{"formula": "Pt2Ge", "sg": "P31m", "case": "Rh on the Ge site (site 1 of 2), substituted fraction x = 1/9", "xc": "r2SCAN meta-GGA", "lattice constant a [Å]": 6.836, "lattice constant c [Å]": 3.467, "mean distance from the doped site to its 9 nearest neighbours [Å]": 2.663, "change in volume per atom [%]": 0.735}